## alpha-cristobalite SiO2 (101) surface, single silanol coverage 4.9 /nm², reaction O-Sn(NMe2)3* → O-SnH(NMe2)2* + MeN=CH2 (β-hydride elimination; following O-H* + Sn(NMe2)4 → O-Sn(NMe2)3* + HNMe2; the grafted Sn is bonded to one O of the surface), 1.63 nm² slab cell
rev-vdW-DF2//r2SCAN+rVV10 results
remark: not checked against measurements
activation barrier: 2.08 eV

## Cl-covered Si(001)-2×1, reaction GeCl2(g) + Cl* → GeCl3* (insertion in a surface bond) at a surface Ge atom next to Ge, 2.36 nm² cell
r2SCAN+rVV10 results
remark: not checked against measurements
forward reaction barrier from the adsorbed state: 0.59 eV
ETS − E(separated reactants): 0.21 eV
reverse barrier height Eb,rev: 0.94 eV
overall barrier height, largest energy difference between any state and a later, higher one: 0.59 eV

## Si(001)-(2×1):H surface, apart from the reacting sites, reaction GeCl4(g) → GeCl3* + Cl* (dissociative adsorption) at the two atoms of one dimer (bare Si and bare Si), 2.36 nm² slab cell
r2SCAN+rVV10 results
remark: this method missed its lab check on barriers
forward reaction barrier from the adsorbed state: 0.21 eV
ETS − E(separated reactants): -0.20 eV
reverse barrier height Eb,rev: 3.11 eV
overall barrier height, largest energy difference between any state and a later, higher one: 0.21 eV

## β-Si3N4(0001) surface with 6.0 NH2 groups and 6.0 NH groups per nm², etch step (*N)2(*NH)SiH + HF(g) + H2O(g) → (*N)2(*NH)SiF + H2(g) + H2O(g) (HF replacing H, with H2O as the proton's relay), periodic slab with a lateral area of 1.50 nm²
rev-vdW-DF2//r2SCAN+rVV10 results
remark: r2SCAN+rVV10 missed its lab check on barriers; a higher saddle may lie on the way
ΔE‡ relative to the adsorbed reactants: 1.84 eV
energy of the transition state with respect to the infinitely separated reactants: 0.62 eV
backward barrier from the surface-bound products: 2.60 eV

## Cu2O(100) with 5.6 bridging OH per nm² (a model of copper's native oxide), reaction C3H9OSi* + H* → C3H10OSi at a full inhibitor layer of (dimethylamino)trimethylsilane (bound by SiMe3(NMe2) + H* → SiC3H9* + C2H7N; 2.8 per nm²), 1.43 nm² cell
HSE06-D3(BJ)//r2SCAN+rVV10 results
remark: r2SCAN+rVV10 missed its lab check on layers' densities and losses; a lower path may exist; an unconfirmed saddle
activation energy: 2.23 eV

## clean Si(001)-2x1, Ge top layer, reaction Ga (adatom) + Ge (top layer) → Ga (top layer) + Ge (adatom) (an adatom's exchange into the top layer), 2.36 nm² slab cell
HSE06-D3(BJ)//r2SCAN+rVV10 results
remark: not checked against measurements
activation barrier: 0.99 eV
reverse barrier height Eb,rev: 0.60 eV

## clean Si(001)-2×1, with its top layer of Ge, reaction Sb (adatom) + Ge (top layer) → Sb (top layer) + Ge (adatom) (an adatom's exchange into the top layer), 2.36 nm² cell
r2SCAN+rVV10 results
remark: not checked against measurements
activation barrier: 0.94 eV
reverse barrier height Eb,rev: 0.98 eV

## hydroxylated monoclinic ZrO2(-111), with 4.5 bridging OH per nm², reaction hexyne → C6H10* (in which its C bonds to the surface's O; hexyne = 3-hexyne), 1.33 nm² cell
HSE06-D3(BJ)//r2SCAN+rVV10 results
remark: r2SCAN+rVV10 missed its lab check on barriers
transition-state energy relative to the adsorbed state: 1.31 eV
energy of the transition state with respect to the separated reactants: 0.36 eV

## non-crystalline Zn2SiO4, reaction Si-O + H2O → Si-OH + H-O of one molecule with one Si-O bond, mean from a sample of 3 typical bonds
rev-vdW-DF2 on r2SCAN+rVV10 geometries results
remark: barely checked against measurements; a learned potential made the glass; probably about 0.2 eV too low, to judge by coupled cluster on molecules; the search is unsure in glasses with a metal; at some sites the attacked bond doesn't fully break; includes the molecule's move from another atom, where it may react more easily
transition-state energy above the molecule's lowest state beside the bond: 1.30 eV

## bare Cu(111) surface, reaction AlH3(NMe3) → AlH3* + NMe3* (AlH3(NMe3) = trihydrido(trimethylamine)aluminium), lateral cell area: 0.88 nm²
RPBE//r2SCAN+rVV10 results
remark: r2SCAN+rVV10 missed its lab check on barriers; the saddle may be that of another motion
transition-state energy relative to the adsorbed state: 0.63 eV
energy of the transition state with respect to the separated reactants: 0.19 eV

## Ru(0001) with 1.0 F per nm² on its terrace, etch step *Ru + *F → RuF(g) (the Ru is an adatom, and takes F from the terrace), 1.01 nm² cell
rev-vdW-DF2//r2SCAN+rVV10 results
remark: not checked against measurements; its electronic state is in doubt; the saddle may be that of another motion
activation barrier: 0.16 eV
backward barrier from the adsorbed product state: 0.00 eV

## bare anatase TiO2(001), etch step CF4(g) → CF3 (on 1 O and 1 Ti) + F (on 1 Ti) (CF4 breaking its C-F bond), 1.28 nm² cell
RPBE//r2SCAN+rVV10 results
remark: not checked against measurements; a higher saddle may lie on the way; the saddle covers only a later part of the step
intrinsic barrier from the adsorbed state: 1.62 eV
ETS − E_separated reactants: 1.89 eV
maximum energy climb along the reaction path, from any state to a later one: 1.89 eV

## amorphous SiBCN with 8 at.% H (Si28B24N54C8H10 model), reaction Si-N + H2O → Si-OH + H-N of one molecule with one Si-N bond, mean from a sample of 3 typical bonds
PBE0-D3(BJ) on r2SCAN+rVV10 geometries results
remark: barely checked against measurements; the glass is a bond-switching model; this glass's gap and easiest reactions may be those of defects; probably about 0.2 eV too low, to judge by coupled cluster on molecules; many such bonds gave no path; at some sites the attacked bond doesn't fully break; at some sites it includes the molecule's move from another atom, where it may react more easily
transition-state energy above the molecule's lowest state beside the bond: 1.61 eV

## bare Ir(111) surface, reaction Cl* + H* → HCl (ligand's removal by adsorbed hydrogen; following HCl → Cl* + H*), 1.02 nm² slab cell
rev-vdW-DF2//r2SCAN+rVV10 results
remark: not checked against measurements
activation barrier: 1.07 eV
backward barrier from the adsorbed products: 0.03 eV
overall energy barrier including desorption (largest rise from any state to a later one): 1.26 eV

## clean C54-TiSi2(001) surface, reaction AcOH → OAc* + H* (by O-H scission, with further changes of bonds; AcOH = acetic acid), lateral cell area: 1.57 nm²
optB88-vdW//r2SCAN+rVV10 results
remark: r2SCAN+rVV10 missed its lab check on barriers; includes a rearrangement of the surface; its electronic state is in doubt; other bonds change too; the slab has a lower form
transition-state energy relative to the adsorbed state: 0.85 eV

## bixbyite-structure In2O3(111) fluorinated to 3.4 F per nm², ligand transfer F* + Si(CH3)4 → CH3* + SiF(CH3)3, which hands CH3 to a top In atom (originally bonded to 3 O and 3 F), lateral cell area of 1.78 nm²
rev-vdW-DF2//r2SCAN+rVV10 results
remark: r2SCAN+rVV10 missed its lab check on barriers
intrinsic barrier from the adsorbed state: 1.57 eV
ETS − E_separated reactants: 1.28 eV
backward barrier from the adsorbed product state: 1.49 eV
overall barrier including desorption (largest rise from any state to a later one): 1.57 eV

## otherwise H-covered Ge(110), reaction SiH3* → SiH* + H2(g) (elimination from an adsorbed fragment; the group's H leaves with one of its own H atoms) at two bonded surface atoms (Ge-SiH3 and Ge-H), 1.36 nm² cell
HSE06-D3(BJ)//r2SCAN+rVV10 results
remark: not checked against measurements; the saddle covers only part of the step
activation barrier: 2.18 eV
backward barrier from the adsorbed products: 0.29 eV

## bare Mo(110), reaction MoCl5 → MoCl4* + Cl* at a full inhibitor layer of butylphosphonic acid (bound by BuPO3H2 → PC4H10O3* + ½ H2; 5.9 per nm²), 1.54 nm² cell
r2SCAN+rVV10 results
remark: not checked against measurements; from a constrained structure, not a true saddle; the adsorbed precursor is ionized, so this holds only at about one per cell
transition-state energy relative to the adsorbed state: 7.53 eV

## AlN(0001)-(2×2):H with N adatoms, reaction AlCl3(g) + H* → AlCl2* + HCl(g) (exchange with a surface group; the molecule's Cl atom bonds to the surface group's H atom, and the rest of the molecule stays on the surface) at a surface N adatom, 1.00 nm² slab cell
ωB97M-V//r2SCAN+rVV10 results
remark: not checked against measurements; no saddle was found
forward reaction barrier from the adsorbed state: 2.09 eV

## GaN(0001), with OH on three in four of the top Ga atoms and H2O on the rest, reaction O-H* + SiMe3(NMe2) → O-SiMe3* + HNMe2 (first ligand exchange), 1.05 nm² slab cell
r2SCAN+rVV10 results
remark: this method missed its lab check on barriers; a lower path may exist; the polar slab has an unscreened field
forward reaction barrier from the adsorbed state: 1.24 eV
ETS − E(separated reactants): 0.58 eV
backward barrier from the adsorbed products: 1.53 eV
overall energy barrier including desorption (largest rise from any state to a later one): 1.24 eV

## non-crystalline ZrSiO4, reaction Zr-O + H2O → Zr-OH + H-O of one molecule with one Zr-O bond, attack at Zr 6-fold coordinated by O, leaving O 3-fold coordinated by Zr at 92° and 159° to the reacting bond, one 2.02 Å bond chosen for low product energy
r2SCAN+rVV10 results
remark: barely checked against measurements; a learned potential made the glass; other bonds change too; probably about 0.2 eV too low, to judge by coupled cluster on molecules; the search is unsure in glasses with a metal; includes the molecule's move from another atom, where it may react more easily; the attacked bond doesn't fully break; a higher saddle may lie on the way
transition-state energy above the molecule's lowest state beside the bond: 1.84 eV

## clean TiN(100) surface, etch step *Ti + *NH2 + HF(g) → *Ti-F + NH3(g) (HF turning NH2 into NH3; once the site has reacted with 2 HF), lateral cell area of 1.16 nm²
RPBE//r2SCAN+rVV10 results
remark: not checked against measurements; a barrierless path may exist; a higher saddle may lie on the way; its electronic state is in doubt; the saddle covers only a later part of the step
forward activation energy, relative to the initial state (IS): 0.46 eV
ETS − E_separated reactants: -1.21 eV
overall barrier including desorption (largest rise from any state to a later one): 1.04 eV

## amorphous Al2O3 with 7.2 OH/nm², reaction [C4H12NSi]* + Mo(PhEt)2 → [C4H12NSi]Mo(PhEt)* + PhEt (Mo(PhEt)2 = bis(ethylbenzene)molybdenum) at a full inhibitor layer of bis(dimethylamino)dimethylsilane (bound by SiMe2(NMe2)2 + H* → SiC4H12N* + C2H7N; 1.8 per nm²), lateral cell area: 1.11 nm²
HSE06-D3(BJ)//r2SCAN+rVV10 results
remark: not checked against measurements; crowded by its periodic images; from a constrained structure, not a true saddle; one patch of a glass that a learned potential made; the slab has a lower form
transition-state energy relative to the adsorbed state: 2.31 eV

## bare Rh(111), reaction CoCp(CO)2 → Co(C5H5)(CO)* + CO* (dissociative adsorption), 0.99 nm² cell
rev-vdW-DF2//r2SCAN+rVV10 results
remark: r2SCAN+rVV10 missed its lab check on barriers; its electronic state is in doubt; r2SCAN+rVV10's magnetism here may be an artefact
forward reaction barrier from the adsorbed state: 0.06 eV
ETS − E(separated reactants): -2.76 eV
reverse barrier height Eb,rev: 0.67 eV

## bare W(110) surface, reaction BuPO3H2 → O2P(OH)Bu* + H* (by O-H scission; BuPO3H2 = butylphosphonic acid), lateral cell area: 1.13 nm²
r2SCAN+rVV10 results
remark: this method missed its lab check on barriers
transition-state energy relative to the adsorbed state: 0.06 eV
energy of the transition state with respect to the separated reactants: -1.95 eV

## GaAs(110), with one OH on each top Ga and one H on each top As, etch step *Ga + *OH + HBr(g) → *Ga-Br + H2O(g) (HBr turning OH into H2O), 1.35 nm² cell
r2SCAN+rVV10 results
remark: not checked against measurements; a higher saddle may lie on the way; the saddle covers only a later part of the step; the surface is metastable, as it has a lower form
forward activation energy, relative to the initial state (IS): 0.07 eV
ETS − E_separated reactants: -0.98 eV
overall barrier including desorption (largest rise from any state to a later one): 0.52 eV

## hydrogenated amorphous silicon carbonitride (SiCN:H) with 39% H (modelled as Si36N22C28H54), reaction Si-CH3 + H2O → Si-OH + CH4 of one molecule with one Si-CH3 bond, at the bond with the lowest transition state found
PBE0-D3(BJ) on r2SCAN+rVV10 geometries results
remark: barely checked against measurements; the glass is a bond-switching model; probably about 0.2 eV too low, to judge by coupled cluster on molecules
transition-state energy above the molecule's lowest state beside the bond: 2.00 eV

## bare Co(0001) surface, reaction MoOCl4 → MoOCl3* + Cl* (dissociative adsorption), 0.84 nm² slab cell
RPBE//r2SCAN+rVV10 results
remark: r2SCAN+rVV10 missed its lab check on barriers; a lower path may exist
forward reaction barrier from the adsorbed state: -0.03 eV
ETS − E(separated reactants): -1.34 eV
reverse barrier height Eb,rev: 0.30 eV
overall barrier height, largest energy difference between any state and a later, higher one: 0.00 eV

## bare NiAl(110), reaction aniline → NHPh* + H* (by N-H scission), 0.92 nm² cell
rev-vdW-DF2//r2SCAN+rVV10 results
remark: r2SCAN+rVV10 missed its lab check on barriers
transition-state energy relative to the adsorbed state: 1.03 eV
energy of the transition state with respect to the separated reactants: 0.05 eV

## Nb(110) with its terrace covered by 0.8 Br per nm², etch step *Nb + *Br → NbBr(g) (the Nb is an adatom, and takes Br from the terrace), lateral cell area of 1.23 nm²
RPBE//r2SCAN+rVV10 results
remark: not checked against measurements; its electronic state is in doubt; the saddle may be that of another motion
activation barrier: 0.36 eV
backward barrier from the adsorbed product state: 0.18 eV

## δ-phase ZnCl2(100), ligand transfer Cl* + HCOOH → HCOO* + HCl, which hands HCOO to a top Zn atom (originally bonded to 4 Cl), lateral cell area of 1.82 nm²
HSE06-D3(BJ)//r2SCAN+rVV10 results
remark: r2SCAN+rVV10 missed its lab check on barriers; a lower path may exist
intrinsic barrier from the adsorbed state: 1.20 eV
ETS − E_separated reactants: 0.79 eV
backward barrier from the adsorbed product state: 0.74 eV
overall barrier including desorption (largest rise from any state to a later one): 1.20 eV

## amorphous InGaZnO4 with no terminating surface groups, reaction NH3 → NH2* + H* (dissociative adsorption), periodic cell with a 1.16 nm² cross section
HSE06-D3(BJ)//r2SCAN+rVV10 results
remark: r2SCAN+rVV10 missed its lab check on barriers; one patch of a glass that a learned potential made
barrier height ΔE‡ referenced to the adsorbed reactant state: 0.81 eV
barrier height measured from the separated reactants: -0.79 eV
energy barrier in the reverse direction: 0.61 eV